Simulation summary

Crystal	System	Theory	Remark	Result
clean (10-10)-oriented GaN with a lone silicon atom in the closest of the like top-layer sites not bonded to the reaction site	reaction NH3(g) → NH2* + H* (dissociative adsorption; NH2 goes to the Ga atom and H to the N atom) at two bonded surface atoms (bare Ga and bare N), surface supercell of 1.32 nm²	rev-vdW-DF2//r2SCAN+rVV10	not checked against measurements	energy of reaction, from isolated reactants to product -1.91 eV
reaction SiH₂I₂* → SiHI₂* + H* on Ni/Si-terminated NiSi(111) with 1.9 dmap (1-dimethylamino-2-propoxide) per nm² preadsorbed	1.54 nm² cell, dmap: 1-dimethylamino-2-propoxide	rev-vdW-DF2	not checked against measurements; the layer rearranges into a lower form than its reference; the layer has a lower arrangement that the search missed	energy of reaction with all species adsorbed separately -1.15 eV
otherwise clean Ge(001)-2×1	reaction GeH2* → GeH* + H* (decomposition of an adsorbed fragment; the group's H moves to a surface Ge atom that is bonded to its site) bridging neighbouring atoms of two dimers in one row (Ge and Ge), 2.56 nm² cell	rev-vdW-DF2//r2SCAN+rVV10	not checked against measurements; the surface rearranged as it relaxed	ΔEr to the product at the lowest-energy site found -0.62 eV
dissociation of adsorbed H₂ into 2 adsorbed H on Rh(111) precovered with 2.5 N,N'-dimethylacetamidinate per nm²	1.57 nm² cell, Me-amd: N,N'-dimethylacetamidinate	r2SCAN+rVV10//rev-vdW-DF2	not checked against measurements; it may split as it lands; the slab's lower magnetic state isn't used	energy of reaction with all species adsorbed separately -0.71 eV
bare bixbyite In2O3(111)	ligand transfer O* + NbF5 → O-NbF4* + F*, which hands F to a top In atom (originally bonded to 5 O), 1.78 nm² cell	RPBE//r2SCAN+rVV10	not checked against measurements; a halogen has also taken the site of a surface O; includes a rearrangement of the surface	reaction energy referenced to the separated reactants -0.84 eV
Me-amd loss from adsorbed Al(Me-amd)(CH₃)₂ on Al-terminated Ni₂Al₃(10-11), giving adsorbed Al(CH₃)₂ and adsorbed Me-amd	Me-amd: N,N'-dimethylacetamidinate	rev-vdW-DF2	this method puts whole depositions too far uphill	energy of reaction with all species adsorbed separately -0.04 eV
InP (110) surface, otherwise clean	reaction AsH2* + H* → AsH* + H2(g) (elimination from an adsorbed fragment; the group's H leaves with the other site's H, and its As atom bonds to that site) at two bonded surface atoms (In-AsH2 and P-H), surface supercell of 1.47 nm²	RPBE//r2SCAN+rVV10	not checked against measurements; the surface rearranged as it relaxed	reaction energy including product desorption 0.78 eV; reaction energy to the adsorbed products, before desorption 0.80 eV; desorption energy of the gas-phase product -0.02 eV
the reaction Ni(CO)3* → Ni(CO)2* + CO* on Al-terminated NiAl(100)	-	rev-vdW-DF2	this method puts whole depositions too far uphill	energy of reaction with all species adsorbed separately -1.46 eV
hydroxylated hexagonal La₂O₃(0001) surface with 10.0 OH/nm²	reaction O-H* + O-La(iPrCp)2* → (O)2La(iPrCp)* + iPrCpH (later ligand exchange; following O-H* + La(iPrCp)3 → O-La(iPrCp)2* + iPrCpH; the grafted La is bonded to one O and two OH of the surface), surface supercell of 1.20 nm²	RPBE//r2SCAN+rVV10	not checked against measurements	reaction energy including product desorption 0.09 eV; reaction energy to the separated products at the best site found 0.04 eV; reaction energy to the adsorbed products, before desorption 0.67 eV; desorption energy of the gas-phase product -0.59 eV
the reaction CN* → C* + N* on Ru/Si-terminated CsCl-type RuSi(110) precovered with 14.4 Si per nm²	0.97 nm² cell	optB88-vdW//rev-vdW-DF2	not checked against measurements; the surface itself rearranges; an adsorbed state may be short-lived	energy of reaction with all species adsorbed separately -1.58 eV
otherwise H-covered InN(000-1)	reaction C2H5* + H* → C2H6(g) (recombinative desorption) at two neighbouring top atoms (N-C2H5 and N-H), H on three top atoms in four, 1.30 nm² cell	RPBE//r2SCAN+rVV10	not checked against measurements	reaction energy including product desorption 3.06 eV
reaction Hf(NH2)CpCl2* → Hf(NH2)CpCl* + Cl* on Hf/N-terminated HfN(100)	-	optB88-vdW//rev-vdW-DF2	this method puts whole depositions too far uphill	energy of reaction with all species adsorbed separately 0.10 eV
the reaction CH3CH2I* → CH3CHI* + H* on Ir(111) precovered with 7.8 CO per nm²	1.03 nm² cell	r2SCAN+rVV10//rev-vdW-DF2	not checked against measurements; the layer rearranges into a higher form than its reference, and a lower one may exist; an adsorbed state may be short-lived	energy of reaction with all species adsorbed separately 0.24 eV
the reaction SiFI3* → SiFI2* + I* on Si-terminated HfSi(210) (axes b < c < a)	-	r2SCAN+rVV10//rev-vdW-DF2	not checked against measurements; an adsorbate has partly split	energy of reaction with all species adsorbed separately -0.91 eV
β-Ga₂O₃(010) surface without terminating groups	etch step *OH + *OH → *O + H2O(g) (H2O forming from OH and a neighbouring OH; once the site has reacted with 2 HF), in-plane cell area of 1.37 nm²	RPBE//r2SCAN+rVV10	not checked against measurements; the initial surface may have a lower form; the surface is metastable, as it has a lower form	energy change on reaction to the separated products 2.12 eV
the reaction C2* → 2 C* on Al-terminated D023-ZrAl3(110)	-	optB88-vdW//rev-vdW-DF2	not checked against measurements	energy of reaction with all species adsorbed separately 0.17 eV
the reaction HCOOH* → COOH* + H* on Mo(110) precovered with 1.1 PhMe per nm²	1.75 nm² cell	optB88-vdW//rev-vdW-DF2	not checked against measurements	energy of reaction with all species adsorbed separately -0.40 eV
surface reaction SiH₂I₂* → SiH₂I* + I* on silicon-terminated NbSi₂(10-12) precovered with 7.8 CH₃/nm²	A = 1.53 nm²	rev-vdW-DF2	not checked against measurements; the surface itself rearranges; an adsorbed state may be short-lived; it may split as it lands; may include a further rebuilding of the surface	energy of reaction with all species adsorbed separately -0.84 eV
reaction Ru(dmbd)(CO)* → Ru(dmbd)* + CO* on Al/Ru-terminated RuAl(110)	dmbd: 2,3-dimethylbutadiene	RPBE//rev-vdW-DF2	this method puts whole depositions too far uphill	energy of reaction with all species adsorbed separately -0.44 eV
otherwise clean Si(001)-2×1, with its top layer of Ge	reaction SiHCl* → SiH* + Cl* (decomposition of an adsorbed fragment; the group's Cl moves to a surface Ge atom that is two bonds from its site) bridging the two atoms of one dimer (Ge and Ge), 2.36 nm² cell	r2SCAN+rVV10	not checked against measurements; other bonds change too	reaction energy 0.55 eV
Ir(CH₂CHCH₂)(ads) → Ir(CH₂CHCH)(ads) + H(ads) on Si-terminated IrSi(011), axes b < a < c, at an Si precoverage of 15.3 nm⁻²	A = 1.57 nm²	optB88-vdW//rev-vdW-DF2	this method puts whole depositions too far uphill; the surface itself rearranges; an adsorbed state may be short-lived; the layer is metastable	energy of reaction with all species adsorbed separately 0.11 eV
amorphous organosilicate dielectric (SiCOH) containing one -CH3 group per silicon atom (simulated as Si₂₂C₂₂O₃₃H₆₆)	reaction Si-O + H2S → Si-SH + H-O of one molecule with one Si-O bond, arithmetic mean across 3 typical bonds	r2SCAN on r2SCAN+rVV10 geometries	the same calculation in r2SCAN+rVV10 missed its lab check on reaction energies; the glass is a bond-switching model	ΔEr with respect to the isolated gas molecule and the empty glass host (exothermic if < 0) 1.17 eV
Ta(CH₂)(CH₃)* decomposition to Ta(CH₃)* and CH₂* over the N-terminated (10-11) facet of epsilon-TaN	-	rev-vdW-DF2	this method puts whole depositions too far uphill	energy of reaction with all species adsorbed separately 0.24 eV
OH-covered a-SiO₂ with 4.1 OH sites per nm²	reaction O-H* + O-La(OH)2* → (O)2La(OH)* + H2O (condensation; following O-H* + LaCp3 → O-La(C5H5)2* + CpH and then O-La(C5H5)2* + H2O → O-La(C5H5)(OH)* + CpH and then O-La(C5H5)(OH)* + H2O → O-La(OH)2* + CpH; the grafted La is bonded to two O and three OH of the surface), simulation cell of area 1.45 nm²	rev-vdW-DF2//r2SCAN+rVV10	not checked against measurements; one patch of a glass that a learned potential made; other bonds change too; the initial surface has a lower form	energy of the separated products relative to the initial state 0.43 eV; reaction energy to the adsorbed products, before desorption -0.44 eV